compound, space group, functional, frequency of the lowest Γ-point optical mode (negative values denote imaginary frequencies) [cm⁻¹]
NiSe, P42/mmc, PET-OMat-S (machine-learned potential), 129.3
ordered MoSe1.5Te0.5, P-3m1, PBE+D3(BJ), 19.19